{"formula": "organosilicate glass (SiCOH) with CH3/Si = 2/3 (Si27C18O45H54 model)", "case": "reaction Si-CH3 + NH3 → Si-NH2 + CH4 of one molecule with one Si-CH3 bond, product of attack on Si (linked to 3 O, 1 C) with C leaving (linked to 3 H, 1 Si, at 109°/110°/113° to the bond), for one representative linkage of 1.84 Å", "xc": "r2SCAN+rVV10", "remark": "the glass is a bond-switching model", "Si–N distance (attacked atom to the molecule's N) [Å]": 1.69}
{"formula": "methylated silica glass (SiCOH) with equal numbers of methyl groups and Si atoms (simulation cell Si22C22O33H66)", "case": "reaction Si-CH3 + NH3 → Si-NH2 + CH4 of one molecule with one Si-CH3 bond, one bond picked for low TS energy, initial length 1.84 Å, attacked Si coordination: 3 O + 1 C, leaving C coordination: 3 H + 1 Si (111°, 111°, 112° to the bond), values for the product", "xc": "r2SCAN+rVV10", "remark": "the glass is a bond-switching model", "Si–N distance (attacked atom to the molecule's N) [Å]": 1.69}
{"formula": "fluorosilicate glass (SiOF) with 7% F (modelled as Si36F8O68)", "case": "reaction Si-F + NH3 → Si-NH2 + HF of one molecule with one Si-F bond, at one 1.58 Å bond picked for a low product, with the attacked Si bonded to 1 F and 3 O, and the leaving F to 1 Si, in the product", "xc": "r2SCAN+rVV10", "remark": "the glass is a bond-switching model", "Si–N distance (attacked atom to the molecule's N) [Å]": 1.68}
{"formula": "amorphous Si40C44H60 (SiC:H, [H] = 42 at.%)", "case": "reaction Si-CH3 + NH3 → Si-NH2 + CH4 of one molecule with one Si-CH3 bond, at one 1.85 Å bond picked for a low transition state, with the attacked Si bonded to 4 C, and the leaving C to 3 H and 1 Si at angles of 105°, 111° and 116° to the bond, in the product", "xc": "r2SCAN+rVV10", "remark": "the glass is a bond-switching model", "Si–N distance (attacked atom to the molecule's N) [Å]": 1.71}
{"formula": "SiN:H (amorphous, H content 20 at.%, model Si44N62H26)", "case": "reaction Si-H + NH3 → Si-NH2 + H2 of one molecule with one Si-H bond, at one 1.49 Å bond picked for a low product, with the attacked Si bonded to 1 H and 3 N, and the leaving H to 1 Si, in the product", "xc": "r2SCAN+rVV10", "remark": "the glass is a bond-switching model; other bonds change too", "Si–N distance (attacked atom to the molecule's N) [Å]": 1.81}
{"formula": "Si30C10O55H30 supercell representing OSG (SiCOH) with 1 terminal methyl per 3 Si", "case": "reaction Si-CH3 + NH3 → Si-NH2 + CH4 of one molecule with one Si-CH3 bond, at one 1.83 Å bond picked for a low product, with the attacked Si bonded to 3 O and 1 C, and the leaving C to 3 H and 1 Si at angles of 109°, 112° and 113° to the bond, in the product", "xc": "r2SCAN+rVV10", "remark": "the glass is a bond-switching model", "Si–N distance (attacked atom to the molecule's N) [Å]": 1.69}
{"formula": "amorphous SiCN:H with a hydrogen content of 21 at.% (simulation cell Si46N32C26H28)", "case": "reaction Si-H + NH3 → Si-NH2 + H2 of one molecule with one Si-H bond, at one 1.49 Å bond picked for a low product, with the attacked Si bonded to 1 H, 2 N and 1 C, and the leaving H to 1 Si, in the product", "xc": "r2SCAN+rVV10", "remark": "the glass is a bond-switching model", "Si–N distance (attacked atom to the molecule's N) [Å]": 1.72}